First-principles data

When a thin film exposing the (001) face of Au5Zn2Ga2 (film thickness ~10 Å, plane indexed on the ordered lattice) is calculated with DFT-HSE06, the WF is 4.30 eV.

We ran DFT-r2SCAN on a neutral Au antisite on the Mg site in SrMg2YAu4 [R-3m] (supercell size: 32 atoms) (remark: doubtful: a reported test of magnetic order or of stability may not show what is said of it) and found that its maximum change in position of a host atom is 0.971 angstrom.

We ran AM05 on La2AuGa7 [P-4m2] and found that its density of states within about 0.4 eV of the Fermi energy is 0.312 states/eV per atom.

When Re substituting for Mg in Mg2VO4 [Fd-3m] (1 in 8) is calculated with DFT-PBEsol (remark: doubtful), the lattice parameter a is 8.356 angstrom, the mean dopant–neighbour distance over the 6 closest atoms is 2.050 angstrom and the volume change per atom is 1.022 %.

When UVMoO6 [Cm] is calculated with DFT-PBEsol (remark: doubtful: the cell and its end members may not have kept one structure), the UV2O6–UMo2O6 mixing energy (C2/m endmembers as reference) is 67.11 meV/atom.

We ran DFT (LDA) on the (110) face of TiRuFeAl [F-43m] (8.4 Å thick) (remark: doubtful: it includes the strain energy of another functional's geometry) and found that its surface energy σ is 2.88 J m⁻².

We ran DFT-r2SCAN on the neutral Ti vacancy in Zr5TiZn4 [P4/mmm] (40-site supercell, all Δμ = 0 relative to the elemental phases) and found that its E_f is 2.03 eV.

When the (10-10) face of Ta10Ge7 [P-31m] (13.4 Å thick) is calculated with DFT-PBEsol, the surface energy σ is 2.08 J m⁻².

When a freestanding sheet of Hf2Sn3Se10 [C2/m] (2 ML) is calculated with SG4, the density of states within about 0.2 eV of the Fermi energy is 0.306 states/eV per atom.

When BaSrIn2P2 [Imma] is calculated with SCAN+rVV10 (remark: doubtful: it includes the strain energy of another functional's geometry), the E_f is -0.84 eV/atom.

When a Zn-for-Mn substitution (6-fold site) in FeMn2S4 [Cm] (substituted fraction x = 1/8) is calculated with DFT-r2SCAN, the density of states within about 0.4 eV of the Fermi energy is 0.286 states/eV per atom, the spin polarization near E_F is 23.11 %, the total spin moment per cell is 0.800 μB and the largest local spin magnetic moment μ_spin is 4.158 μB.

When the (11-20) face of potassium azide [R-3m] (6.2 Å thick) is calculated with optB88-vdW, the E_vac − E_VBM is 4.72 eV.

We ran DFT-HSE06 on the (11-20) face of Rb2LiIrH6 [P-3m1] (11.8 Å thick) and found that its calculated smallest valence-to-conduction band gap at the same k-point is 3.376 eV.

When NaCd2InS4 [I-42m] is calculated with DFT-r2SCAN, the volume is 26.0 Å³/atom.

We ran HSE06+D3(BJ) on Sb4As2TeS3 [Cm] (remark: doubtful: it includes the strain energy of another functional's geometry) and found that its Sb2AsS2–Sb2AsTe2 mixing energy (C2/m endmembers as reference) is 5.629 meV/atom.

When Zn2SiF8 [C2/m] is calculated with DFT-r2SCAN (remark: doubtful), the direction-averaged hole mass m_h (harmonic mean) is 2.541 mₑ.